{"formula": "amorphous InGaZnO4 with an areal OH density of 6.9 groups/nm²", "case": "reaction O-H* + O-SiH3* → (O)2SiH2* + H2 (later ligand exchange; following O-H* + SiH3(NiPr2) → O-SiH3* + HNiPr2; the grafted Si is bonded to one O of the surface), 1.16 nm² cell", "xc": "rev-vdW-DF2//r²SCAN+rVV10", "remark": "not checked against measurements; may be largely strain; one patch of a glass that a learned potential made", "reaction energy to the separated products [eV]": -0.65, "ΔE_rxn (adsorbed products, before desorption) [eV]": -0.72, "energy required to desorb the gaseous product [eV]": 0.07}